DFT results

L12 Au3Cu (uniaxial [111] strain of -3%) was studied in PET-OMAD-S (machine-learned potential), where its E_strained − E_unstrained equals 5.267 meV/atom and its longitudinal stress in uniaxial tension (+) or compression (−) equals -3.622 GPa. Cd2MnS3 (space group P63mc) (+3% biaxial strain in the (11-20) plane, other dimensions held) was studied in PET-OMat-S (machine-learned potential) (remark: not the ground state), where its E_strained − E_unstrained equals 16.27 meV/atom and its average in-plane stress (tensile positive) equals 3.315 GPa. Within optB86b-vdW, MgBi2Te4 (space group R-3m, No. 166) (+2.4% [0001]/[1-100] shear strain) is found to have an E_strained − E_unstrained of 1.480 meV/atom and a shear stress τ of 0.618 GPa. Li3H3I2ClBr3 (space group Cm) (+1% biaxial strain in the (001) plane, other dimensions held) was studied in r2SCAN, where its E_strained − E_unstrained equals 0.471 meV/atom and its average in-plane stress (tensile positive) equals 0.289 GPa. Within r2SCAN+D4, In2C3N6 (space group C2/m, No. 12) (uniaxial [100] strain of +1.5%) is found to have an E_strained − E_unstrained of 0.503 meV/atom and a longitudinal stress in uniaxial tension (+) or compression (−) of 0.947 GPa. LaScPt2Zn (space group I-4m2, No. 119) ((001) biaxial strain, ε = +3%) was studied in PET-OMAD-S (machine-learned potential), where its E_strained − E_unstrained equals 12.89 meV/atom and its average in-plane stress (tensile positive) equals 3.240 GPa. Within PBEsol, stannite Cu2CdGeSe4 (space group I-42m, No. 121) ((001) biaxial strain, ε = -1.2%) is found to have an E_strained − E_unstrained of 1.428 meV/atom and an average in-plane stress (tensile positive) of -0.856 GPa. Within LDA, GeSnS3Te (space group P3m1) (-1.5% biaxial strain in the (0001) plane) (remark: doubtful) is found to have an E_strained − E_unstrained of 3.427 meV/atom. MnIr2 (space group Cmmm, No. 65) ([010] axis strained by +3.6%, remaining dimensions unchanged) was studied in PBEsol (remark: doubtful: two programs disagree under PBEsol), where its E_strained − E_unstrained equals 16.37 meV/atom and its longitudinal stress in uniaxial tension (+) or compression (−) equals 12.13 GPa. Within PBEsol, monoclinic CaGe2O5 (uniaxial [010] strain of -3%) is found to have an E_strained − E_unstrained of 7.849 meV/atom and a longitudinal stress in uniaxial tension (+) or compression (−) of -7.282 GPa. Within MACE-MPA-0 (machine-learned potential), orthorhombic BaSi2 (space group Pnma) (+1.6% biaxial strain in the (010) plane, other dimensions held) is found to have an E_strained − E_unstrained of 3.592 meV/atom and an average in-plane stress (tensile positive) of 1.177 GPa. Sc3InN4 (space group Pm-3m) (-3% uniaxial strain along [111], other dimensions held) was studied in r2SCAN, where its E_strained − E_unstrained equals 14.66 meV/atom and its longitudinal stress in uniaxial tension (+) or compression (−) equals -12.92 GPa. Within PBEsol, Cd2Sc3InO8 (space group R-3m, No. 166) (-3.6% equibiaxial strain in (0001), other strain components zero) is found to have an E_strained − E_unstrained of 39.42 meV/atom and an average in-plane stress (tensile positive) of -14.40 GPa. Fr2LuAgBr6 (space group Fm-3m, No. 225) (uniaxial [110] strain of +1.5%) was studied in PET-MAD-S 1.6 (machine-learned potential), where its E_strained − E_unstrained equals 0.605 meV/atom and its longitudinal stress in uniaxial tension (+) or compression (−) equals 0.361 GPa. Within LDA, beta1-Cu3Al (space group Fm-3m) (+2% uniaxial strain along [001]) (remark: doubtful: the k-mesh, or the interpolation on it, may be too coarse) is found to have an E_strained − E_unstrained of 0.859 meV/atom and a longitudinal stress in uniaxial tension (+) or compression (−) of 0.465 GPa. Within PBEsol, PbTiF6 (space group Fm-3m, No. 225) (uniaxial [001] strain of +3%) is found to have an E_strained − E_unstrained of 6.223 meV/atom and a longitudinal stress in uniaxial tension (+) or compression (−) of 3.020 GPa.